Simulation summary

## Ru3NbO8 in C2/m
AM05 results
density of states within about 0.4 eV of the Fermi energy: 0.712 states/eV per atom

## α-Ta5Si3 in I4/mcm
PBEsol results
density of states within about 0.4 eV of the Fermi energy: 0.516 states/eV per atom
Voigt–Reuss–Hill shear modulus: 122.8 GPa
modulus of elasticity (Hill average): 311.5 GPa
elastic tensor component C11: 433.7 GPa
elastic tensor component C12: 146.9 GPa
elastic tensor component C13: 123.8 GPa